We ran r²SCAN on a Zn atom (bonded to 5 O; 2.54 Å from the defect) at interstitial H (charge +1; as a hydroxyl; nearest metals Ga at 2.5 Å, Zn at 2.5 Å, Zn at 2.7 Å, Ga at 2.7 Å and Ga at 2.8 Å) in InGaZnO₄ (amorphous) (remark: not checked against measurements; a learned potential made the glass; includes a lasting rearrangement of the glass; without the cell's charged background, about 0.2 eV higher per unit of positive charge; with the core hole its sign may differ) and found that its initial-state Zn 1s binding-energy shift (relative to its element's mean in the defect-free film) is -0.32 eV and its initial-state Zn 1s binding-energy shift (relative to the same atom without the defect) is 0.10 eV.

When an O atom (bonded to 1 In, 2 Ga and 1 Zn at 1.83 to 2.30 Å) in amorphous In-Ga-Zn-O (In:Ga:Zn = 1:2:1) (quenched, defect-free, sample ID 1) is calculated with r²SCAN (remark: such values missed their lab check; a learned potential made the glass), the quadrupole coupling C_Q of ¹⁷O is 2.28 MHz and the field-gradient asymmetry η is 0.34.

We ran optB88-vdW//rev-vdW-DF2 on Nb(N(CH₃)₂)5(ad) → Nb(N(CH₃)₂)4(ad) + N(CH₃)₂(ad) on NbSi₂(10-12) (Si-terminated) (remark: the same calculation in rev-vdW-DF2 missed its lab check; an earlier saddle may be higher) and found that its activation barrier from the adsorbed reactant is 0.28 eV and its energy of the transition state relative to the gas-phase reactant is -0.89 eV.

When an ordered substitutional alloy with Zn occupying 1/8 of the Ga sites in As1 Ga1 [F-43m, no. 216] (charge-neutral Ga₇ZnAs₈ cell with F-43m symmetry, sheared on the (111) plane in the [11-2] direction, remaining stresses relaxed to zero) is calculated with r²SCAN, the strain normal to the plane (at 21% shear strain) is -0.3 %, the strain normal to the plane (at 24.5% shear strain) is -0.5 %, the strain normal to the plane (at 28% shear strain) is -0.6 %, the strain normal to the plane (at 31.5% shear strain) is -0.7 %, the strain normal to the plane (at 35% shear strain) is -0.9 % and the strain normal to the plane (at 38.5% shear strain) is -1.2 %.

When B₂H₆ adsorbed on the clean α-Al₂O₃(0001) surface (molecular adsorbate, areal density 0.73 nm⁻²) is calculated with r2SCAN+rVV10 (remark: not checked against measurements), the adsorption energy (negative if bound) is -0.66 eV.

When the fragmentation of surface-bound CHC into surface-bound CH and a carbon adatom on the silicon-terminated (021) face of C49 TiSi₂ (axes chosen so that a < c < b) is calculated with harmonic transition-state theory on RPBE//rev-vdW-DF2, the log10 of the forward rate constant in s⁻¹ (200 °C) is 5.0, the log10 of the forward rate constant in s⁻¹ (300 °C) is 6.4, the log10 of the forward rate constant in s⁻¹ (400 °C) is 7.4 and the log10 of the backward rate constant in s⁻¹ (300 °C, per site at unit coverages) is 0.6.

We ran B2GP-PLYP-D3(BJ)//ωB97X-D3(BJ) on the gas-phase ion-pair formation e⁻ + MoF5(SMe) → MoF4(SMe)⁺ + F⁻ + e⁻ (remark: not checked against measurements) and found that its thermochemical threshold energy at 0 K is 8.95 eV.

We ran PBE0-D3(BJ)//ωB97X-D3(BJ) on the gas-phase dissociative electron attachment e⁻ + Mg(OH)(OiPr) → Mg(OiPr) + OH⁻ (remark: not checked against measurements) and found that its thermochemical threshold energy at 0 K is 2.78 eV.

We ran PBE0-D3(BJ)//ωB97X-D3(BJ) on the gas-phase dissociative electron attachment e⁻ + HOCH2CH2OH → HOCHCH2OH⁻ (as loosely held pieces) + H (parent molecule: ethylene glycol) (remark: not checked against measurements) and found that its thermochemical threshold energy at 0 K is 1.31 eV.

When the gas-phase reaction SnH3(SMe) → SnH2 + MeSH is calculated with CCSD(T)//PBE0-D3(BJ) (remark: not checked against measurements), the reaction enthalpy at 298 K is 121.9 kJ/mol.

When the gas-phase reaction MoH6 + NH3 → MoH5(NH2) + H2 is calculated with CCSD(T)//PBE0-D3(BJ) (remark: not checked against measurements), the reaction enthalpy at 298 K is -91.8 kJ/mol.

When loss of the CH₃NC(CH₃)NCH₂ ligand from Ni(CH₃NC(CH₃)NCH₂)* to the Ni(111) surface, leaving Ni* is calculated with harmonic transition-state theory on RPBE//rev-vdW-DF2, the log10 of the forward rate constant in s⁻¹ (200 °C) is 4.5, the log10 of the forward rate constant in s⁻¹ (300 °C) is 5.9, the log10 of the forward rate constant in s⁻¹ (400 °C) is 6.8 and the log10 of the backward rate constant in s⁻¹ (300 °C, per site at unit coverages) is 9.5.

We ran a collision-limit estimate on PBE0-D3(BJ) with Lindemann falloff on the gas-phase reaction SiH3N(C(CH3)(NCH3))(CH3) → SiH3N(C(CH3)(N))(CH3) + CH3 (remark: not checked against measurements) and found that its log10 of an upper bound on the rate constant in s⁻¹ (300 °C, in 100 Pa of N2) is -10.9.

We ran a mean-field microkinetic model on RPBE//rev-vdW-DF2 (worse than guessing on published processes) on rhodium thermal ALD on Rh(111), precursor RhH(CO)₄, second reactant O₂, third reactant NH₃ (doses: 10 Pa for 2 s then 100 Pa for 10 s then 100 Pa for 10 s, with 5 s purges) (remark: this model missed its lab check; the model has no sink for the precursor's carbon, so any that stays limits growth; unlimited, CVD-like growth from an endless supply of gas; the outcome rests on a by-product's vapour pressure, which is very unsure) and found that its net Rh growth per cycle (400 °C) is 140000 atoms/nm².

We ran PBEsol on HSE06 geometries on an oxygen–silicon divacancy in sinoite (Si₂N₂O) (charge -1, spin 1/2, about C1 symmetry, nucleus: Si with 1 O at 1.63 Å and 3 N at 1.69 to 1.76 Å, 1.69 Å from the atom with the most spin) (remark: the isotropic part lacks core polarization) and found that its isotropic ²⁹Si hyperfine coupling a is 23.6 MHz and its axial ²⁹Si hyperfine coupling b (A∥ = a + 2b) is -1.98 MHz.

We ran transition-state theory on HSE06-D3(BJ)//r2SCAN+rVV10 on the reaction O-H* + MoCl5 → O-MoCl4* + HCl at a full inhibitor layer of ethanol (bound by EtOH + OH* → C2H5O* + H2O; 5.9 per nm²), less one molecule per cell, on amorphous HfO2 with 6.7 OH per nm² (1.19 nm² cell, gas at 10 Pa) (remark: not checked against measurements; from a constrained structure, not a true saddle; its electronic state is in doubt; one patch of a glass that a learned potential made; the separated products may be too high; with estimated vibrations) and found that its log10 of the net rate per site in s⁻¹, ignoring competing reactions (250 °C) is 2.7, its log10 of the net rate per site in s⁻¹, ignoring competing reactions (400 °C) is 2.0 and its log10 of the net rate per site in s⁻¹, ignoring competing reactions (550 °C) is 1.3.